harmonic transition-state theory on r2SCAN+rVV10//rev-vdW-DF2 run on elementary step MoCl4* → MoCl3* + Cl* on H-covered Mo(110) with 5.3 preadsorbed H atoms per nm², 1.12 nm² of surface per periodic cell (remark: the same calculation in rev-vdW-DF2 missed its lab check on clean surfaces' barriers; the barrier may be too low, as DFT didn't follow the whole path; may be too fast, as any rise to the separated fragments isn't counted) finished: log10 of the reaction probability per collision from the gas (300 °C, if the layer doesn't block it) = 0.0
harmonic transition-state theory on rev-vdW-DF2 run on reaction N2H4* → 2 NH2* on Ru(0001) precovered with 1.3 PhEt per nm², 1.59 nm² cell, PhEt: ethylbenzene (remark: this method missed its lab check on clean surfaces' barriers; any barrier to entering the layer is left out) finished: log10 of the reaction probability per collision from the gas (300 °C, if the layer doesn't block it) = 0.0
harmonic transition-state theory on RPBE//rev-vdW-DF2 run on reaction Rh(acac)(cod)* → Rh(CH3C(O)CHC(CH2)O)(cod)* + H* on Rh(111) precovered with 5.1 H per nm², 1.57 nm² cell, acac: acetylacetonate, cod: 1,5-cyclooctadiene (remark: any barrier to entering the layer is left out; may be too fast, as any rise to the separated fragments isn't counted) finished: log10 of the reaction probability per collision from the gas (300 °C, if the layer doesn't block it) = -16.9
harmonic transition-state theory on optB88-vdW//rev-vdW-DF2 run on reaction Si2H6* → 2 SiH3* on Si-terminated tetragonal MoSi2(112) precovered with 12.1 O per nm², 1.24 nm² of surface per periodic cell (remark: the same calculation in rev-vdW-DF2 missed its lab check on clean surfaces' barriers; the layer has a lower arrangement that the search missed; the surface itself rearranges; the layer rearranges into a lower form than its reference; may include a further rebuilding of the surface; only an estimate, as no saddle converged) finished: log10 of the reaction probability per collision from the gas (300 °C, if the layer doesn't block it) = -17.3